| Compound | Symmetry | Method | Remark | Result |
|---|---|---|---|---|
| Li₂NiF₆ | P4₂/mnm, no. 136 | r2SCAN | - | reaction energy for F₂ evolution 2.26 eV per molecule; mass loss as F₂ in the first decomposition step 10.2 % |
| silver(III) fluoride | R3̄c, no. 167 | r2SCAN | - | reaction energy for F₂ evolution 1.06 eV per molecule; mass loss as F₂ in the first decomposition step 3.8 % |
| CaAuF₇ | P1̄, no. 2 | r2SCAN | - | reaction energy for F₂ evolution 1.29 eV per molecule; mass loss as F₂ in the first decomposition step 10.3 % |
| PdGeF₈ | C2, no. 5 | r2SCAN | - | reaction energy for F₂ evolution 1.87 eV per molecule; mass loss as F₂ in the first decomposition step 11.5 % |
| Ag2F5 | C2/m | r2SCAN | - | reaction energy for F₂ evolution 1.46 eV per molecule; mass loss as F₂ in the first decomposition step 6.1 % |
| CsRbAgF6 | I-4m2 | r2SCAN | the crystal is unstable | reaction energy for F₂ evolution 1.19 eV per molecule |
| barium hexafluoronickelate(IV) | R3̄m, no. 166 | r2SCAN | - | reaction energy for F₂ evolution 2.38 eV per molecule; mass loss as F₂ in the first decomposition step 6.1 % |
| LiAgF4 | I4/mcm | r2SCAN+rVV10 | - | reaction energy for F₂ evolution 2.08 eV per molecule; mass loss as F₂ in the first decomposition step 10.0 % |
| Ag(AsF₆)F | P2₁/m, no. 11 | r2SCAN | - | reaction energy for F₂ evolution 2.15 eV per molecule; mass loss as F₂ in the first decomposition step 6.0 % |
| CsKVF₇ | P2₁/m, no. 11 | r2SCAN+U | the crystal is unstable | reaction energy for F₂ evolution 2.06 eV per molecule |
| KBaCoF6 | F-43m | r2SCAN+U | - | reaction energy for F₂ evolution 3.82 eV per molecule; mass loss as F₂ in the first decomposition step 5.4 % |
| NaPdF₅ | C2/c, no. 15 | r2SCAN | - | reaction energy for F₂ evolution 1.76 eV per molecule; mass loss as F₂ in the first decomposition step 4.2 % |